First-principles data

We ran optB88-vdW//rev-vdW-DF2 on BHI2/Mo(111) (remark: the same calculation in rev-vdW-DF2 missed its lab check; some starts fell apart, so it may be short-lived) and found that its chemisorption or physisorption energy (negative if bound) is -1.24 eV and its E_f [HI(g)/BH3(g)/H2(g) reference] is -2.50 eV.

When H2O* on tmm-precovered Ru(10-15) (2.2 tmm/nm²) (1.35 nm² cell, tmm: trimethylenemethane) is calculated with optB88-vdW//rev-vdW-DF2 (remark: the same calculation in rev-vdW-DF2 missed its lab check on clean surfaces; the layer rearranges into a lower form than its reference; the search may have missed a lower arrangement of the layer), the chemisorption or physisorption energy (negative if bound) is -0.59 eV and the E_ads − E_ads(clean surface), positive if weaker is 0.24 eV.